At the Boltzmann equation in r2SCAN level, NdOSbZn (P4/nmm, #129) shows a fractional contribution of intermode tunnelling to κph at T = 300 K from the phonon Boltzmann equation in r2SCAN of 4.00 %, a r2SCAN Boltzmann-transport lattice thermal conductivity anisotropy (highest/lowest direction) at 300 K of 2.09, a smallest eigenvalue of the κL tensor at 300 K (r2SCAN-BTE) of 1.98 W m-1 K-1, an average relative linewidth ⟨Γ/ω⟩ at 300 K from the r2SCAN phonon Boltzmann equation of 2.50 %, an orientation-averaged phonon thermal conductivity at 300 K from r²SCAN Boltzmann transport calculations of 3.42 W m-1 K-1 and a mean phonon thermal conductivity κph at 300 K and 20 nm grain size calculated with the r2SCAN functional of 1.87 W m-1 K-1.

At the Boltzmann equation in r2SCAN+rVV10 level, Ge2HgMgP4 (I-4, #82) shows a fractional contribution of intermode tunnelling to κph at T = 300 K from the phonon Boltzmann equation in r2SCAN of 1.35 %, a κ_lat anisotropy (most conductive over least conductive direction) at T = 300 K in r2SCAN with a dispersion correction of 1.14, a vdW-corrected r2SCAN phonon thermal conductivity κph in the direction of poorest heat conduction at 300 K of 5.39 W m-1 K-1, a mean fractional phonon linewidth ⟨Γ/ω⟩ at T = 300 K from vdW-corrected r²SCAN of 0.9 % and an orientation-averaged phonon thermal conductivity at 300 K from r²SCAN Boltzmann transport calculations of 5.89 W m-1 K-1.

At the Boltzmann equation in r2SCAN level, O6SrTeZr (P312, #149) shows a fractional contribution of intermode tunnelling to κph at T = 300 K from the phonon Boltzmann equation in r2SCAN of 2.96 %, a r2SCAN Boltzmann-transport lattice thermal conductivity anisotropy (highest/lowest direction) at 300 K of 1.76, a smallest eigenvalue of the κL tensor at 300 K (r2SCAN-BTE) of 3.43 W m-1 K-1, a mean fractional phonon linewidth ⟨Γ/ω⟩ at T = 300 K from r²SCAN of 1.5 % and an orientation-averaged phonon thermal conductivity at 300 K from r²SCAN Boltzmann transport calculations of 5.18 W m-1 K-1.

At the Boltzmann equation in r2SCAN level, Cs2HfS3 (Cmcm, #63) shows a fractional contribution of intermode tunnelling to κph at T = 300 K from the phonon Boltzmann equation in r2SCAN of 16.80 %, a r2SCAN Boltzmann-transport lattice thermal conductivity anisotropy (highest/lowest direction) at 300 K of 2.93, a smallest eigenvalue of the κL tensor at 300 K (r2SCAN-BTE) of 0.39 W m-1 K-1, an average relative linewidth ⟨Γ/ω⟩ at 300 K from the r2SCAN phonon Boltzmann equation of 6.33 % and an average lattice thermal conductivity at 300 K (r2SCAN) of 0.666 W m-1 K-1.

At the Boltzmann equation in r2SCAN level, Al2CS (I-42d, #122) shows a fractional contribution of intermode tunnelling to κph at T = 300 K from the phonon Boltzmann equation in r2SCAN of 0.40 %, a r2SCAN Boltzmann-transport lattice thermal conductivity anisotropy (highest/lowest direction) at 300 K of 1.12, a κ_lat along the lowest-conductivity axis (T = 300 K, r²SCAN) of 62.2 W m-1 K-1, an average relative linewidth ⟨Γ/ω⟩ at 300 K from the r2SCAN phonon Boltzmann equation of 0.29 % and an orientation-averaged phonon thermal conductivity at 300 K from r²SCAN Boltzmann transport calculations of 64.62 W m-1 K-1.

Experiment gives SnO2 (P42/mnm) a thermal conductivity of 30.3 W/(m K) (ceramic, 311 K, 98% SnO2, bulk density 6.62 g/cm3). According to Boltzmann equation in r2SCAN, α-PbO2-type tin(IV) oxide (Pbcn, #60) has a fractional contribution of intermode tunnelling to κph at T = 300 K from the phonon Boltzmann equation in r2SCAN of 0.95 %, a r2SCAN Boltzmann-transport lattice thermal conductivity anisotropy (highest/lowest direction) at 300 K of 1.26, a smallest eigenvalue of the κL tensor at 300 K (r2SCAN-BTE) of 24.56 W m-1 K-1, an average relative linewidth ⟨Γ/ω⟩ at 300 K from the r2SCAN phonon Boltzmann equation of 0.70 % and an average lattice thermal conductivity at 300 K (r2SCAN) of 27.5 W m-1 K-1.

At the Boltzmann equation in r2SCAN level, O6ScY3 (R-3, #148) shows a fractional contribution of intermode tunnelling to κph at T = 300 K from the phonon Boltzmann equation in r2SCAN of 3.94 %, a r2SCAN Boltzmann-transport lattice thermal conductivity anisotropy (highest/lowest direction) at 300 K of 1.10, a κ_lat along the lowest-conductivity axis (T = 300 K, r²SCAN) of 11.51 W m-1 K-1, an average relative linewidth ⟨Γ/ω⟩ at 300 K from the r2SCAN phonon Boltzmann equation of 1.42 % and an orientation-averaged phonon thermal conductivity at 300 K from r²SCAN Boltzmann transport calculations of 12.25 W m-1 K-1.

At the Boltzmann equation in r2SCAN level, As2BeGe (I-42d, #122) shows a fractional contribution of intermode tunnelling to κph at T = 300 K from the phonon Boltzmann equation in r2SCAN of 0.00 %, a r2SCAN Boltzmann-transport lattice thermal conductivity anisotropy (highest/lowest direction) at 300 K of 1.02, a smallest eigenvalue of the κL tensor at 300 K (r2SCAN-BTE) of 45.25 W m-1 K-1, a mean fractional phonon linewidth ⟨Γ/ω⟩ at T = 300 K from r²SCAN of 0.2 % and an average lattice thermal conductivity at 300 K (r2SCAN) of 45.99 W m-1 K-1.

At the Boltzmann equation in r2SCAN level, Ag2O3 (Fdd2) shows a fractional contribution of intermode tunnelling to κph at T = 300 K from the phonon Boltzmann equation in r2SCAN of 1.60 %, a r2SCAN Boltzmann-transport lattice thermal conductivity anisotropy (highest/lowest direction) at 300 K of 2.58, a smallest eigenvalue of the κL tensor at 300 K (r2SCAN-BTE) of 12.99 W m-1 K-1, an average relative linewidth ⟨Γ/ω⟩ at 300 K from the r2SCAN phonon Boltzmann equation of 0.54 %, an orientation-averaged phonon thermal conductivity at 300 K from r²SCAN Boltzmann transport calculations of 23.59 W m-1 K-1 and a mean phonon thermal conductivity κph at 300 K and 50 nm grain size calculated with the r2SCAN functional of 8.7 W m-1 K-1.

At the Boltzmann equation in r2SCAN level, ClO3SmTi (C2/m, #12) shows a fractional contribution of intermode tunnelling to κph at T = 300 K from the phonon Boltzmann equation in r2SCAN of 15.38 %, a r2SCAN Boltzmann-transport lattice thermal conductivity anisotropy (highest/lowest direction) at 300 K of 3.00, a smallest eigenvalue of the κL tensor at 300 K (r2SCAN-BTE) of 1.38 W m-1 K-1, an average relative linewidth ⟨Γ/ω⟩ at 300 K from the r2SCAN phonon Boltzmann equation of 4.64 %, an orientation-averaged phonon thermal conductivity at 300 K from r²SCAN Boltzmann transport calculations of 2.74 W m-1 K-1 and a mean phonon thermal conductivity κph at 300 K and 20 nm grain size calculated with the r2SCAN functional of 1.77 W m-1 K-1.

According to Boltzmann equation in r2SCAN, AlCuSe4Zn2 (I-42m, #121) has a fractional contribution of intermode tunnelling to κph at T = 300 K from the phonon Boltzmann equation in r2SCAN of 1.52 %, a r2SCAN Boltzmann-transport lattice thermal conductivity anisotropy (highest/lowest direction) at 300 K of 1.05, a κ_lat along the lowest-conductivity axis (T = 300 K, r²SCAN) of 8.21 W m-1 K-1, an average relative linewidth ⟨Γ/ω⟩ at 300 K from the r2SCAN phonon Boltzmann equation of 1.38 % and an orientation-averaged phonon thermal conductivity at 300 K from r²SCAN Boltzmann transport calculations of 8.34 W m-1 K-1.

According to Boltzmann equation in r2SCAN, LiTaO2 (P63/mmc) has a fractional contribution of intermode tunnelling to κph at T = 300 K from the phonon Boltzmann equation in r2SCAN of 0.38 %, a r2SCAN Boltzmann-transport lattice thermal conductivity anisotropy (highest/lowest direction) at 300 K of 4.50, a κ_lat along the lowest-conductivity axis (T = 300 K, r²SCAN) of 8.00 W m-1 K-1, an average relative linewidth ⟨Γ/ω⟩ at 300 K from the r2SCAN phonon Boltzmann equation of 1.58 % and an orientation-averaged phonon thermal conductivity at 300 K from r²SCAN Boltzmann transport calculations of 26.68 W m-1 K-1.

At the Boltzmann equation in r2SCAN level, KS4SiY (P2_1, #4) shows a fractional contribution of intermode tunnelling to κph at T = 300 K from the phonon Boltzmann equation in r2SCAN of 12.99 %, a r2SCAN Boltzmann-transport lattice thermal conductivity anisotropy (highest/lowest direction) at 300 K of 2.83, a κ_lat along the lowest-conductivity axis (T = 300 K, r²SCAN) of 0.534 W m-1 K-1, an average relative linewidth ⟨Γ/ω⟩ at 300 K from the r2SCAN phonon Boltzmann equation of 2.82 % and an orientation-averaged phonon thermal conductivity at 300 K from r²SCAN Boltzmann transport calculations of 1.16 W m-1 K-1.

At the Boltzmann equation in r2SCAN level, BaTe2 (I4/mcm) shows a fractional contribution of intermode tunnelling to κph at T = 300 K from the phonon Boltzmann equation in r2SCAN of 7.00 %, a r2SCAN Boltzmann-transport lattice thermal conductivity anisotropy (highest/lowest direction) at 300 K of 1.02, a smallest eigenvalue of the κL tensor at 300 K (r2SCAN-BTE) of 1.39 W m-1 K-1, a mean fractional phonon linewidth ⟨Γ/ω⟩ at T = 300 K from r²SCAN of 2.7 % and an average lattice thermal conductivity at 300 K (r2SCAN) of 1.41 W m-1 K-1.

In the lab, LiNbO3 (R3c) shows a thermal conductivity of 4.6 W/(m K). According to Boltzmann equation in r2SCAN, ilmenite lithium metaniobate has a fractional contribution of intermode tunnelling to κph at T = 300 K from the phonon Boltzmann equation in r2SCAN of 19.15 %, a r2SCAN Boltzmann-transport lattice thermal conductivity anisotropy (highest/lowest direction) at 300 K of 1.36, a smallest eigenvalue of the κL tensor at 300 K (r2SCAN-BTE) of 2.36 W m-1 K-1, an average relative linewidth ⟨Γ/ω⟩ at 300 K from the r2SCAN phonon Boltzmann equation of 7.40 % and an average lattice thermal conductivity at 300 K (r2SCAN) of 2.92 W m-1 K-1.

At the Boltzmann equation in r2SCAN+rVV10 level, I5SbSr4 (C2/m, #12) shows a fractional contribution of intermode tunnelling to κph at T = 300 K from the phonon Boltzmann equation in r2SCAN of 12.61 %, a r2SCAN Boltzmann-transport lattice thermal conductivity anisotropy (highest/lowest direction) at 300 K of 2.28, a smallest eigenvalue of the κL tensor at 300 K (r2SCAN-BTE) of 0.55 W m-1 K-1, an average relative linewidth ⟨Γ/ω⟩ at 300 K from the r2SCAN phonon Boltzmann equation of 3.21 % and an orientation-averaged phonon thermal conductivity at 300 K from r²SCAN Boltzmann transport calculations of 0.83 W m-1 K-1.